DFT results

## c-BP
DFT (PBEsol) results
remark: doubtful: it includes the strain energy of another functional's geometry
ΔH_f: -0.44 eV per atom
lab value: formation enthalpy = -115.5 kJ/mol, or -0.5985 eV/atom (cubic, 298 K)

## Ga₂Al₃As₂Sb₂P (Cm)
rSCAN results
remark: doubtful: it includes the strain energy of another functional's geometry
ΔH_f: -0.42 eV per atom

## Cu2InAlO4 (P2/m)
r2SCAN+D3(BJ) results
remark: doubtful: it includes the strain energy of another functional's geometry
ΔH_f: -1.78 eV per atom

## Al₄SiO₈ (C2/m)
RPBE results
remark: doubtful: it includes the strain energy of another functional's geometry
ΔH_f: -2.69 eV per atom

## ZrSnO₄ (I4₁/amd)
DFT (PBE) results
ΔH_f: -2.25 eV per atom

## BaSrBi (I4/mmm)
PET-MAD-S 1.6 (machine-learned potential) results
ΔH_f: -0.95 eV per atom

## In₂Al₂As₃Sb (Pmm2)
r2SCAN meta-GGA results
ΔH_f: -0.41 eV per atom

## Ga₂TeSe (P3̄m1), nanosheet, 1 layer
PET-OMAD-S+D3(BJ) (machine-learned potential) results
ΔH_f: -0.26 eV per atom